Calculated properties

- Ti<sub>8</sub>Co<sub>5</sub>Ir<sub>3</sub> (#139): PBEsol (remark: doubtful: the cell and its end members may not have kept one structure) alloy formation enthalpy from the P4/mmm parent compounds TiIr and TiCo -2.152 meV atom⁻¹